triclinic Cd1 Ge2 O5 [P1̄]
functional: r²SCAN
hole mass (at 18° from [11−1]): 2.9 m_e
hole mass (at 9° from [1−10]): 8.2 m_e
hole mass (at 20° from the normal to the ab plane): 9.9 m_e

tetragonal Al1 Hf1 Zn2 [P4/mmm]
functional: r²SCAN
mean interband ε2 from 800 to 2500 nm: 19

monoclinic Ce1 Na3 S6 Sn2 [C2/m]
functional: r²SCAN
mean Bader charge (Na): 0.86 e
mean Bader charge (Ce): 1.93 e
mean Bader charge (Sn): 1.26 e
mean Bader charge (S): -1.17 e

rhombohedral Br6 Ca1 Pu1 [R3̄]
functional: r²SCAN+U
mean Bader charge (Ca): 1.59 e
mean Bader charge (Pu): 2.13 e
mean Bader charge (Br): -0.62 e